formula & space group & functional & result \\
\hline
LaMnSi2 & Pnma, #62 & r2SCAN meta-GGA & number of 3p electrons per silicon atom in filled states 3.0; centroid of the occupied Si 3p PDOS (EF = 0) -3.32 eV \\
CsAg3ZrTe4 & P21/m, #11 & r2SCAN+rVV10 & number of 5p electrons per cesium atom in filled states 6.0; band center ε_5p − E_VBM of occupied Cs states -8.71 eV; number of 4d electrons per silver atom in filled states 9.9; band center ε_4d − E_VBM of occupied Ag states -4.27 eV; number of 4d electrons per zirconium atom in filled states 3.0; band center ε_4d − E_VBM of occupied Zr states -2.19 eV \\
Li3CuH4 & Pmn21, #31 & r2SCAN meta-GGA & number of 3d electrons per copper atom in filled states 9.8; band center ε_3d − E_VBM of occupied Cu states -1.92 eV; number of 1s electrons per hydrogen atom in filled states 1.5; band center ε_1s − E_VBM of occupied H states -3.77 eV \\
Cu3Mn4S8 & Cm, #8 & r2SCAN meta-GGA & number of 3d electrons per copper atom in filled states 9.6; centroid of the occupied Cu 3d PDOS (EF = 0) -2.47 eV; number of 3d electrons per manganese atom in filled states 5.3; centroid of the occupied Mn 3d PDOS (EF = 0) -3.47 eV; number of 3p electrons per sulfur atom in filled states 4.8; centroid of the occupied S 3p PDOS (EF = 0) -3.66 eV \\
Sc5Ti5Sn6 & Amm2, #38 & r2SCAN meta-GGA & number of 3d electrons per scandium atom in filled states 1.9; centroid of the occupied Sc 3d PDOS (EF = 0) -1.36 eV; number of 3d electrons per titanium atom in filled states 2.9; centroid of the occupied Ti 3d PDOS (EF = 0) -1.40 eV; number of 5s electrons per tin atom in filled states 1.4; centroid of the occupied Sn 5s PDOS (EF = 0) -7.87 eV \\
C32H28Br2N8O2 & P-1, #2 & r2SCAN+rVV10 & number of 2p electrons per carbon atom in filled states 2.8; band center ε_2p − E_VBM of occupied C states -4.89 eV; number of 1s electrons per hydrogen atom in filled states 0.6; band center ε_1s − E_VBM of occupied H states -5.65 eV; number of 2p electrons per oxygen atom in filled states 4.5; band center ε_2p − E_VBM of occupied O states -4.45 eV \\
ErPdGa2 & Cmcm, #63 & r2SCAN meta-GGA & number of 4p electrons per gallium atom in filled states 2.2; centroid of the occupied Ga 4p PDOS (EF = 0) -2.97 eV \\
NaLi4I5 & I4/mmm, #139 & r2SCAN+rVV10 & number of 5p electrons per iodine atom in filled states 5.7; band center ε_5p − E_VBM of occupied I states -1.30 eV \\